r2SCAN gives a (10$\bar{1}$1) slab of rhombohedral neodymium beryllium titanium oxide (Nd$_2$BeTiO$_6$) (R$\bar{3}$) a surface energy per unit area of 1.03 J/m^2.

BEEF-vdW against the same mixture predicts that orthorhombic Lu-Y-Pt compound LuY$_2$Pt (Pnma) (compare: mixture) has a BEEF-vdW energy relative to the mixture of competing phases of 34 meV per atom.

r2SCAN gives tetragonal Cl1 O4 Sb2 Sc1 (P4/mmm) a formation enthalpy of -2.13 eV/atom.

r2SCAN predicts that Ni7Cd2B7 (Imma) has a volume of 9.5 A^3/atom.

VASP (rev-vdW-DF2) predicts that STF-framework SiGeO$_4$ at a temperature of 320 K and a pressure of 2 bar (Cl$_2$/N$_2$ mixture, 5% Cl$_2$) has a separation selectivity of 137.

r2SCAN predicts that tetragonal B2 H1 K1 Pt2 (P4/mmm) has a volume of 15.5 A^3/atom.

r2SCAN predicts that tetragonal Li3 Na1 O4 Si1 (I4$_1$/a) has a ρ of 2.49 g/cm3, an energy above the convex hull of competing phases of -29 meV per atom and a crystal binding energy relative to isolated atoms of 4.94 eV/atom.

r2SCAN+rVV10 predicts that tetragonal lanthanum magnesium tin antimonide (LaMgSnSb) (P4/nmm) has a magnetization M of 0.00 Bohr magnetons per atom.

rev-vdW-DF2 predicts that rhombohedral B1 Cl2 Hf2 (R$\bar{3}$m) has a sliding energy barrier of 0.98 meV Å⁻² and an energy barrier for interlayer sliding at the more resistant gap if two exist of 0.98 meV Å⁻².

r2SCAN gives orthorhombic ordered RhSn$_{0.5}$Si$_{0.5}$ (Pmmn) a ρ of 8.90 g/cm3, an energy above the convex hull of competing phases of -13 meV per atom, a crystal binding energy relative to isolated atoms of 5.40 eV/atom and a density of states at the Fermi level of 0.29 per eV per atom.

HSE06 predicts that monoclinic gallium antimonate (P2$_1$/c) has a calculated smallest direct band-gap energy E$_g$,dir of 3.16 eV.

r2SCAN+U, scaled to measurement predicts that rhombohedral Ca2 Mg1 O6 Te1 (R$\bar{3}$) has a Mn²⁺ luminescence energy from r2SCAN+U of 1.92 eV.

r2SCAN predicts that tetragonal As1 La1 Rh1 Si2 (I4mm) has a calculated E$_g$ of 0.00 eV.

r2SCAN+rVV10 gives tetragonal lanthanum cadmium selenide (La$_2$CdSe$_4$) (I$\bar{4}$2d) a volume of 26.1 A^3/atom.

r2SCAN+rVV10 predicts that Nb3Rh (Pm-3n) has a formation enthalpy of -0.31 eV/atom.

r2SCAN predicts that a (101) slab of orthorhombic zinc aluminum arsenide (ZnAl$_8$As$_9$) (Imm2) has a surface energy per unit area of 0.90 J/m^2.

r2SCAN+rVV10 gives monoclinic potassium gadolinium bromide (KGdBr$_4$) (P2/m) a ρ of 3.98 g/cm3, an energy above the convex hull of competing phases of 74 meV per atom and a crystal binding energy relative to isolated atoms of 3.89 eV/atom.

HSE06 gives orthorhombic La2 O4 Pr2 Se3 (Amm2) a volume of 20.8 A^3/atom.

PBEsol interface line-up with HSE06 oxide band edges predicts that HfN/HfO$_2$/SiO$_2$ (t_HfO$_2$ = 2.2 nm, t_SiO$_2$ = 0.5 nm, 1 C + 2 N in the O plane) has a WF_eff of 4.18 eV.

Our DFT code (PBE) predicts that Ca on 3-plane BeSe on Si(110) has an electron SBH of 0.453 eV, a midgap state density (log10) of 13.18 per eV and cm² and an ideal work of separation of 1.36 J/m^2.

r2SCAN+rVV10 gives rhombohedral Ba1 H1 In1 Si1 (0001) (R$\bar{3}$m) an electron work function of 2.84 eV.

PET-MAD gives a (101) slab of tetragonal yttrium cobalt carbide (YCoC) (P4$_2$/mmc) a MLIP transition-state energy for NH$_3$ dissociation on MLIP-relaxed structures of -0.48 eV, a non-dissociative NH$_3$ adsorption energy for structures optimised and evaluated with a machine-learning interatomic potential of -1.14 eV and a machine-learned force field (MLFF) energy of side-by-side NH$_3$ dissociation products at MLFF-optimized geometries of -1.89 eV.

learned potential, on a structure that it relaxed and DFT didn't gives the (10-10) surface of W2MoReC4 (P3m1) an E$_{ads}$(N) from an ML potential on its own relaxed geometry without DFT relaxation of -1.13 eV.

r2SCAN gives OsPtSi (Pnma) a magnetization M of 0.00 Bohr magnetons per atom.

r2SCAN gives monoclinic B2 Na3 O6 Sc1 (P2$_1$/c) a ρ of 2.91 g/cm3, an energy above the convex hull of competing phases of -14 meV per atom and a crystal binding energy relative to isolated atoms of 5.73 eV/atom.

HSE (25% exact exchange in Si, 33% in Ge) defect energies with mass action gives Ga-doped Ge (10^20.22 cm⁻³) grown at 800 °C (remark: in holes, at the solubility limit) a log10 of the doping limit in cm⁻³ of 20.64.

Our DFT code (r2SCAN) gives Nb-doped MoTe$_2$ (10^20.51 cm⁻³) grown at 800 °C with an anion share of 0.35 (remark: an upper limit) a log10 of the compensating charge concentration in cm⁻³ of 12.

r2SCAN gives rhombohedral Br3 Ge1 Li1 (R$\bar{3}$) an ion-clamped dielectric constant (r²SCAN) of 4.54.

r2SCAN predicts that tetragonal Ti-Co-Ga compound Ti$_2$CoGa$_8$ (P4/mmm) has a formation enthalpy of -0.33 eV/atom.

VASP (PBEsol) predicts that CuGaSe2, doped with 10^19 cm⁻³ Zn, grown at 850 °C with anion share 1 and copper share 1 has an acceptor ionization energy of 0.0408 eV, a log10 of the compensating charge concentration in cm⁻³ of 19.69 and a solute supersaturation Δμ of -0.641 eV.

HSE06 gives monoclinic rubidium indium oxide (Rb$_4$In$_2$O$_3$) (C2/m) a calculated smallest direct band-gap energy E$_g$,dir of 1.40 eV.

r2SCAN predicts that cubic Ir-Be compound IrBe (Pm$\bar{3}$m) has a formation enthalpy of -0.58 eV/atom.